Calculated properties

rhombohedral La3YO6 [R-3] by DFT-r2SCAN => formation enthalpy -3.7 eV per atom
SrLaNi8B2 [P6/mmm] by DFT-r2SCAN => formation enthalpy -0.3 eV per atom
monoclinic ScGaAl2O6 [Cm] by DFT-r2SCAN => formation enthalpy -3.1 eV per atom
LaNbS4 [P21/c] by r2SCAN+rVV10 => formation enthalpy -1.6 eV per atom